r2SCAN meta-GGA gives Ge3 Ti13 [Pmm2] a magnetic moment of 0.0 μB/atom.
r2SCAN+rVV10 predicts that Cl6 Na1 Tl2 Y1 [R-3] has a distance to the next valence band of 0.01 eV.
r2SCAN meta-GGA predicts that CaGdAl3O7 [P21] has a calculated band gap of 4.8 eV.
r2SCAN meta-GGA predicts that Ba4 F6 O1 [P42/nmc] has a field gradient Vzz (Ba) of -10.9 ×10²¹ V/m², a field gradient's asymmetry (Ba) of 0.49, a quadrupole coupling size (Ba) of 62.4 MHz, a highest NQR line (Ba) of 32.4 MHz, a field gradient Vzz (O) of 1.50 ×10²¹ V/m² and a field gradient's asymmetry (O) of 0.00.